Compound & Space group & experiment & Functional & Result \\
\hline
BiSbSe4 & Cm, No. 8 & - & r2SCAN+rVV10 & ρ 6.48 g/cc; E_compound − E_competing phases 10 meV/atom; cohesive energy of the solid 2.99 eV/atom \\
VWMo & P3m1 & - & DFT (r2SCAN) & ρ 12.28 g/cc; cohesive energy of the solid 6.20 eV/atom; N(EF) 0.487 per eV per atom \\
copper aluminum sulfide & Pna21, No. 33 & CuAlS2 (chalcopyrite, I-42d): density = 3.47 g/cm³ & DFT (r2SCAN) & ρ 3.49 g/cc; E_compound − E_competing phases 7 meV/atom \\
cesium hexafluorostannate(IV) & P-3m1, No. 164 & - & DFT (r2SCAN) & ρ 4.78 g/cc; E_compound − E_competing phases -66 meV/atom; cohesive energy of the solid 4.12 eV/atom \\
Cr2Nb8Mo4O7 & P4/mmm & - & DFT (r2SCAN) & ρ 8.11 g/cc; E_compound − E_competing phases 88 meV/atom; cohesive energy of the solid 6.21 eV/atom; N(EF) 0.47 per eV per atom \\
Ca3SiO4I2 & P-1, No. 2 & - & r2SCAN+rVV10 & ρ 3.88 g/cc; E_compound − E_competing phases 18 meV/atom; cohesive energy of the solid 5.47 eV/atom \\
NbTi4C3N2 & Immm, No. 71 & - & DFT (r2SCAN) & ρ 5.72 g/cc; E_compound − E_competing phases 8 meV/atom; cohesive energy of the solid 7.08 eV/atom; N(EF) 0.35 per eV per atom \\
intermetallic Ni2GaAl2 & I4mm, No. 107 & - & DFT (r2SCAN) & ρ 6.41 g/cc; E_compound − E_competing phases 132 meV/atom; cohesive energy of the solid 4.32 eV/atom; N(EF) 0.25 per eV per atom \\
thallium antimony ditelluride & R-3m, No. 166 & density = 7.26 g/cm³ & rev-vdW-DF2 & ρ 7.14 g/cc; E_compound − E_competing phases -22 meV/atom \\
CaC2-type lanthanum carbide & - & density = 5.29 g/cm³ (tetragonal, 298 K) & DFT (r2SCAN) & ρ 5.26 g/cc; E_compound − E_competing phases -16 meV/atom; cohesive energy of the solid 6.71 eV/atom; N(EF) 0.33 per eV per atom \\
MoNaIO6 & P21212, No. 18 & - & r2SCAN+rVV10 & ρ 4.56 g/cc; E_compound − E_competing phases 22 meV/atom; cohesive energy of the solid 4.33 eV/atom \\
intermetallic Mn5Ni & Amm2, No. 38 & - & DFT (r2SCAN) & ρ 6.88 g/cc; E_compound − E_competing phases 25 meV/atom; cohesive energy of the solid 3.54 eV/atom; N(EF) 0.46 per eV per atom \\
tantalum rhodium antimonide Ta9RhSb2 & P-3c1, No. 165 & - & r2SCAN+rVV10 & ρ 15.38 g/cc; E_compound − E_competing phases 60 meV/atom; cohesive energy of the solid 7.39 eV/atom; N(EF) 0.64 per eV per atom \\
SnSi10N14 & P21/m & - & DFT (r2SCAN) & ρ 3.33 g/cc; E_compound − E_competing phases 49 meV/atom; cohesive energy of the solid 5.83 eV/atom \\
tantalum tin germanide Ta5Sn2Ge & Cmcm, No. 63 & - & r2SCAN+rVV10 & ρ 13.72 g/cc; E_compound − E_competing phases 138 meV/atom; cohesive energy of the solid 6.59 eV/atom; N(EF) 0.50 per eV per atom \\
Nb15Si4N21 & P-6m2, No. 187 & - & DFT (r2SCAN) & ρ 6.92 g/cc \\
hexagonal Ge5Sb2Te8 & - & Ge5Sb2Te8 (rock-salt type, cubic, Fm-3m): density = 6.34 g/cm³ (single crystal, calculated from X-ray cell, quenched metastable) & r2SCAN+rVV10 & ρ 6.35 g/cc; E_compound − E_competing phases 30 meV/atom; cohesive energy of the solid 3.12 eV/atom \\
B5C2 & C2, No. 5 & - & r2SCAN+rVV10 & ρ 2.71 g/cc; cohesive energy of the solid 6.77 eV/atom \\
Sm3Ni6Sb5 & P-6 & - & r2SCAN+rVV10 & ρ 8.49 g/cc; E_compound − E_competing phases 40 meV/atom; N(EF) 0.56 per eV per atom \\
Re2W3C2N & P-6m2, No. 187 & - & DFT-PBEsol & ρ 17.62 g/cc; N(EF) 0.36 per eV per atom \\
Cd2Si3Se7S & P1, No. 1 & - & DFT (r2SCAN) & ρ 4.29 g/cc; E_compound − E_competing phases 33 meV/atom; cohesive energy of the solid 3.42 eV/atom \\
UWO6 & R-3 & - & r2SCAN+U & ρ 7.22 g/cc; E_compound − E_competing phases 56 meV/atom \\
Y2Pd2O7 & Fd-3m & - & DFT (r2SCAN) & ρ 6.40 g/cc; E_compound − E_competing phases -116 meV/atom; cohesive energy of the solid 5.44 eV/atom \\
CsSc2SbO6 & R-3 & - & DFT (r2SCAN) & ρ 3.96 g/cc; E_compound − E_competing phases 33 meV/atom; cohesive energy of the solid 5.58 eV/atom \\
GeSi2P4 & I-42m, No. 121 & - & DFT (r2SCAN) & ρ 3.07 g/cc; E_compound − E_competing phases 50 meV/atom; cohesive energy of the solid 3.91 eV/atom \\
LuIrGe & Pnma & - & DFT (r2SCAN) & ρ 13.70 g/cc; E_compound − E_competing phases -45 meV/atom; cohesive energy of the solid 6.13 eV/atom; N(EF) 0.276 per eV per atom \\
lithium silver indium selenide LiAgIn2Se4 & I-4, No. 82 & - & DFT (r2SCAN) & ρ 5.04 g/cc; E_compound − E_competing phases 0 meV/atom; cohesive energy of the solid 3.21 eV/atom \\
CaSiTeO6 & P312 & - & DFT (r2SCAN) & ρ 4.55 g/cc; E_compound − E_competing phases 10 meV/atom; cohesive energy of the solid 5.20 eV/atom \\
SnC2Sb3 & P3m1, No. 156 & - & DFT-PBEsol & ρ 5.86 g/cc; E_compound − E_competing phases 45 meV/atom; N(EF) 0.28 per eV per atom \\
indium aluminum phosphide In5Al4P9 & I-4m2, No. 119 & - & r2SCAN+rVV10 & ρ 3.84 g/cc; E_compound − E_competing phases 15 meV/atom; cohesive energy of the solid 3.85 eV/atom \\
Sr2Rh3Ir2B4 & Fmmm & - & DFT (r2SCAN) & ρ 9.59 g/cc; E_compound − E_competing phases 0 meV/atom; cohesive energy of the solid 6.02 eV/atom; N(EF) 0.34 per eV per atom \\
magnesium zinc chloride MgZnCl4 & P2/m, No. 10 & - & DFT (r2SCAN) & ρ 2.82 g/cc; E_compound − E_competing phases 21 meV/atom; cohesive energy of the solid 3.15 eV/atom \\